First-principles data

The (11-20) face of Pd-Au-Ag-Sn compound Pd2AuAgSn4 (No. 164) (10.4-Å-thick slab) was studied in PBEsol, where its E_surf equals 1.0 J m-2.
The (100) face of calcium gallium germanide (Ca3Ga2Ge2) (No. 71) (10.1-Å-thick slab) was studied in HSE06 (remark: doubtful: it includes the strain energy of another functional's geometry), where its E_surf equals 1.1 J m-2.